Simulation summary

Ru(0001), with a quarter layer of O in hcp hollows (2×2), reaction InMe3 → InMe2* + Me* (dissociative adsorption), 1.01 nm² cell / r2SCAN+rVV10 (remark: not checked against measurements) / ΔE_ads before reaction (negative if bound): -1.43 eV / energy change on going from the separated reactants to the product: -1.80 eV